Crystal & Space group & System & Functional & Remark & Result \\
\hline
CsKO2 & C2/c & - & SevenNet-l3i5 (machine-learned potential) & - & V/N 24 A^3/atom \\
K$_2$BaIrO$_4$ & I$\bar{4}$m2, tetragonal & biaxial ε$_∥$ = +1%, (001) plane & HSE & - & unit-cell edge length a 6.390 Å; cell length c 7.067 Å; density 5.429 g/cm³; mean distance to the closest neighbouring atom 2.241 Å; shortest Ba nearest-neighbour distance 2.889 Å; longest Ba bond length in the first coordination shell 2.890 Å \\
LaFe$_2$C$_2$ & I4/mmm, tetragonal & - & PET-OMat-S (machine-learned potential) & - & V/N 12 A^3/atom \\
Pb$_4$GeSe$_2$Te$_3$ & I4mm, tetragonal & fixed Pb$_4$SnSe$_2$Te$_3$ cell & LC-ωPBE+SOC & - & calculated energy gap 3.4 eV \\
Ta$_4$P$_5$ & I4/m, tetragonal & - & r2SCAN+rVV10 & - & calculated energy gap 0.0 eV \\
CdHg$_2$S$_2$Se & R3m, rhombohedral & biaxial ε$_∥$ = -0.75%, (0001) plane & r2SCAN+D4 & - & total energy per atom referenced to zero strain 0.930 meV atom⁻¹; average in-plane stress (tensile positive) -0.682 GPa \\
C$_6$H$_{16}$I$_2$N$_2$Pd & C2/c, monoclinic & - & r2SCAN-L & - & electron effective mass 1.24 m₀ \\
PbZn$_4$Te$_5$ & I$\bar{4}$m2, tetragonal & - & r²SCAN & - & E$_{form}$ -0.5 eV/atom \\
Li3PSe4 & Pmn21 & -1.6% biaxial strain in the (010) plane & PET-MAD-S 1.6+D3(BJ) (machine-learned potential) & - & V/N 22 A^3/atom \\
Nb2Re2S7Te & Pm & - & r2SCAN+D3(BJ) & - & electron effective mass 1.28 m₀ \\
NbNi3Si2 & C2/m & - & PET-OMat-S (machine-learned potential) & - & incompressibility 190 GPa \\
BaSrSnO$_4$ & Cmc2$_1$, orthorhombic & - & r²SCAN & - & V/N 16 A^3/atom \\
Ge2S3H2 & R-3 & -0.75% biaxial strain in the (0001) plane & MN12-SX & - & calculated energy gap 3.2 eV \\
LaNiO6Cl & P312 & - & LDA+U & not the ground state & largest single-site spin moment (m$_{max}$) 1.726 μB \\
CaPb$_2$O$_5$ & P$\bar{1}$, triclinic & - & SevenNet-0 (machine-learned potential) & without LO-TO splitting & top zone-centre optical mode 560 cm⁻¹ \\
BaCa$_2$Zn$_2$CdIn & R3m, rhombohedral & - & PET-OMAD-S (machine-learned potential) & - & E$_{form}$ -0.3 eV/atom \\
T′-La$_2$CuO$_4$ & I4/mmm, tetragonal & biaxial ε$_∥$ = +1.6%, (100) plane & MS2 & - & average DOS within approximately ±0.2 eV of the Fermi level 0.106 states/eV per atom \\
ordered Hf$_{0.25}$Zr$_{0.75}$S$_{1.5}$Se$_{0.5}$ & P3m1, trigonal & - & rev-vdW-DF2 & - & V/N 23 A^3/atom \\
HfSn$_3$S$_7$Se & R3m, rhombohedral & - & ωB97X & - & calculated energy gap 5.8 eV \\
Ti$_2$V$_2$C$_3$ & C2/m, monoclinic & biaxial ε$_∥$ = -2.25%, (001) plane & GGA-PBEsol & - & V/N 10 A^3/atom \\
ZrTaSTe$_3$ & P3m1, trigonal & biaxial ε$_∥$ = -3%, (0001) plane & SCAN+rVV10 & - & V/N 25 A^3/atom \\
Au$_4$Ni$_3$ & Cm, monoclinic & - & GGA-PBEsol & - & mean bond length between the Au site and its 12 nearest neighbours 2.747 Å \\
C6H16O4P2 & P-1 & at 2 GPa & HSE06+D3 & - & electron effective mass 0.98 m₀ \\
LaV$_2$O$_6$ & C2/m, monoclinic & biaxial ε$_∥$ = +1.5%, (010) plane & GGA-PBEsol & - & calculated energy gap 0.0 eV \\